First-principles data

Crystal  Space group  System  Functional  Remark  Smallest Al-P bond distance at the P core of the dislocation [Å]  Length of the most extended aluminum–phosphorus bond at the phosphorus core [Å]  Minimum P-P bond length at the P core [Å]  Length of the most extended phosphorus–phosphorus bond at the phosphorus core [Å]
AlP  F-43m  Frank partial of interstitial type, Burgers vector 1/3⟨111⟩, line along ⟨110⟩, fault plane (111), lowest core structure found, dipole array with cores 19 Å apart  r²SCAN  not checked against measurements  2.28  2.66  2.19  2.25